First-principles data

Within PW91, In2Ca (P63/mmc, hexagonal) is found to have a DOS near E_F (about ±0.2 eV) of 0.166 states/eV per atom.
Within DFT-PBE, Os (P63/mmc) (+0.75% shear strain between [0001] and [1-100]) is found to have a DOS near E_F (about ±0.2 eV) of 0.614 states/eV per atom, a Fermi-surface average of v_F of 7.729 10⁵ m/s, an E(ε) − E(0) of 0.634 meV per atom and a shear stress τ of 1.904 GPa.
Zr3Si (Pm-3m, cubic) (on the lattice of Zr3Al) was studied in revPBE, where its DOS near E_F (about ±0.2 eV) equals 1.035 states/eV per atom and its Fermi-surface average of v_F equals 3.233 10⁵ m/s.
B2 AuLu (Pm-3m, cubic) (+1.5% biaxial strain in the (001) plane) was studied in PBE+D3(BJ), where its DOS near E_F (about ±0.2 eV) equals 0.486 states/eV per atom, its Fermi-surface average of v_F equals 7.063 10⁵ m/s and its average in-plane normal stress (+ tensile, − compressive) equals 2.317 GPa.